First-principles data

HSE03 predicts that trigonal ZnHgCdSe<sub>3</sub> (P3m1) (remark: doubtful: differences from other cells or methods may come from unequal k-meshes, smearings or other settings) has a calculated band gap of 0.74 eV. WC predicts that L12 NiFe<sub>3</sub> (Pm-3m) (-0.5% uniaxial strain along [001]) has a calculated band gap of 0.00 eV. PW91 predicts that tetragonal Co<sub>6</sub>NbTi (P4/mmm) (+2% uniaxial strain along [001]) has a calculated band gap of 0.00 eV. r²SCAN predicts that tetragonal Au<sub>2</sub>ThGe<sub>2</sub> (P4/nmm) (on the lattice of ThPt2Ge2) has a calculated band gap of 0.00 eV.